| Crystal | Symmetry | Case | Functional | Remark | Formation energy [eV/atom] | measured |
|---|---|---|---|---|---|---|
| Pb2Sb2O5 | P-3m1 | - | LDA | - | -0.97 | - |
| ZnLa2Ge3Si3 | Amm2 | - | PBEsol | - | -0.40 | - |
| CrWB8 | C2/m | - | PET-OMat-S (machine-learned potential) | - | -0.16 | - |
| MoWTe4 | Pm | - | LDA | - | -0.14 | - |
| LiAlS2 | P3m1 | - | SevenNet-l3i5 (machine-learned potential) | - | -0.92 | - |
| PdCoNi2 | F-43m | - | PBEsol | - | 0.17 | - |
| PbZrSr2O6 | I4/m | - | PBEsol | - | -2.59 | - |
| TiZr2N3 | C2/m | ordered C2/m structure with 50% unlike-atom pairs | BLYP | doubtful: it includes the strain energy of another functional's geometry | -1.64 | - |
| CdCuS2 | P3m1 | - | AM05 | - | -0.25 | - |
| WV7N8 | P-3m1 | - | RPBE | doubtful: it includes the strain energy of another functional's geometry | -0.72 | - |
| MoSn3S7Te | R3m | - | r2SCAN | doubtful: it includes the strain energy of another functional's geometry | -0.41 | - |
| CuInO2 (copper indium oxide) | P-6m2 | - | PW91 | - | -0.86 | - |
| HfSiO4 (hafnium(IV) silicate) | I41md | - | PBE | - | -2.92 | HfSiO4 (hafnon (zircon structure), I41/amd): formation enthalpy -2050.6 kJ/mol, or -3.5422 eV/atom (298 K, drop solution calorimetry) |
| Nb2LiKO6 | R3m | ordered R3m structure with 20% unlike-atom pairs | PBE | - | -2.20 | - |
| NbWO4 | I-4m2 | - | PBEsol | doubtful: it includes the strain energy of another functional's geometry | -2.27 | - |
| B2NAs | P3m1 | - | PET-OMat-S (machine-learned potential) | - | 0.16 | - |